DFT results

Compound  Space group  Case  Method  Remark  Result
GeSi5N8  Pm  -0.8% biaxial strain in the (010) plane  HSE06@PBE  -  computed smallest direct gap 5.866 eV
W2SSe3  P-6m2  -  DFT-PBE  doubtful: it includes the strain energy of another functional's geometry  formation energy -0.56 eV/atom
SiO2  P6222  -3% biaxial strain in the (0001) plane, other dimensions held  DFT-PBEsol  doubtful  energy relative to the unstrained cell 23.12 meV/atom
GaAlPN  Pm, #6  -  HSE06@PBE  doubtful: the step to a band edge, which was taken from another method's bands, may not hold here  computed smallest direct gap 1.010 eV
RuAg  P-6m2, #187  -  PET-OMat-S (machine-learned potential)  -  volume 15.6 Å³/atom
Ti2NbVN4  Pmmm  -2% biaxial strain in the (001) plane  DFT-PBEsol  doubtful  energy relative to the unstrained cell 14.71 meV/atom
ordered W0.5Mo0.5N  P3m1, #156  biaxial ε∥ = +0.75%, (11-20) plane  DFT-PBE  -  strain normal to the (11-20) plane -0.941 %
ordered W0.25Mo0.75S2  Cm, #8  -  PBE+D3(BJ)  -  shortest distance from S to its first shell of neighbours 2.399 Å; longest distance from S to its first shell of neighbours 2.407 Å
AuBa2SbS4  Pmmm, #47  pressurized to 1.5 GPa  DFT-PBE  doubtful: it relaxed to a cell whose proportions differ from the given one's by over 8%  volume 27.8 Å³/atom
ordered Al0.25Sc0.5In0.25N  P4/mmm, #123  -  SevenNet-0 (machine-learned potential)  -  bulk modulus 199 GPa
Ga6SbBi5  Cm, #8  ε_[010] = -4.5%, uniaxial  DFT-r2SCAN  -  density of states within about 0.4 eV of the Fermi level 0.067 states/eV per atom
GaBS2  P-6m2  -  rev-vdW-DF2  -  lowest optical phonon at the zone centre (negative if imaginary) 25.85 cm⁻¹
Mn3CrLiO8  R3m, #160  -  PBE+U  -  largest spin moment on one atom 3.240 μB
Si2GeN4  P21/m  -  HSE03  -  computed band gap 4.78 eV
Cu3V3B  Fd-3m, #227  -  DFT-PBE  -  volume 12.2 Å³/atom
AlGaInSb3  P3m1, #156  -  DFT-r2SCAN  -  formation energy -0.22 eV/atom
WC-type molybdenum phosphide  -  ε_[11-20] = +1.2%, uniaxial  PET-OMat-S (machine-learned potential)  -  energy relative to the unstrained cell 1.665 meV/atom; uniaxial stress, positive in tension 3.059 GPa
ordered CsPbCl1.5Br1.5  P-4m2, #115  pressurized to 1 GPa  DFT-PBEsol  -  electron effective mass 0.21 m_e
Sn4S5Se3  Pm  Pm order with 50% unlike pairs  MACE-MPA-0+D3(BJ) (machine-learned potential)  without LO-TO splitting  highest zone-center phonon 321 cm-1
Cr8ZnMn3O16  C222, #21  -  DFT-r2SCAN  -  largest spin moment on one atom 4.450 μB
Zn3BeMg2Te6  P3m1, #156  -  DFT-PBEsol  -  formation energy -0.49 eV/atom
NiCoLi2O4  Imma, #74  form 1 of Imma as input structure  DFT-r2SCAN  doubtful: it includes the strain energy of another functional's geometry  formation energy -1.68 eV/atom
Fe2LuO4  C2/m, #12  biaxial ε∥ = -2%, (001) plane  DFT-PBE  doubtful  density of states within about 0.4 eV of the Fermi level 0.521 states/eV per atom
parkerite-type Bi2Pd3Se2  -  -  DFT-PBEsol  -  shortest distance from Bi to its first shell of neighbours 2.769 Å; longest distance from Bi to its first shell of neighbours 3.057 Å
GeSnO2  P4mm  on the lattice of CdSnO2  r2SCAN+rVV10  -  computed smallest direct gap 2.130 eV
ordered In0.5Ga0.5Se0.5Te0.5  -  2D slab, biaxial in-plane strain ε = -1.2%  PET-MAD-S 1.6 (machine-learned potential)  -  energy relative to the unstrained cell 2.236 meV/atom; mean in-plane stress, positive in tension -0.867 N/m
Ca2HfZrO6  Fm-3m  on the lattice of Pb2HfZrO6  DFT-r2SCAN  -  mean distance to the nearest neighbour 2.240 Å; mean distance from the Ca site to its 12 nearest neighbours 2.932 Å
ordered AlAs0.25P0.25Sb0.5  Pmm2, #25  ordered, space group Pm, 62% unlike pairs  PET-OMat-S (machine-learned potential)  -  energy relative to the Pm order with 46% unlike pairs 16.29 meV/atom
In2Ga2PAs3  Pm  -  PET-OMat-S (machine-learned potential)  -  volume 25.8 Å³/atom
Ba2SrTi3O9  P3m1  -  DFT-PBE  -  volume 13.1 Å³/atom
MoC  F-43m  -  PET-OMat-S (machine-learned potential)  -  volume 12.8 Å³/atom
PtSnS3Se  -  2D slab, uniaxially strained by +6% along a shortest lattice vector, transverse dimensions unchanged  DFT-PBE  -  energy relative to the unstrained cell 30.75 meV/atom; uniaxial stress, positive in tension 4.114 N/m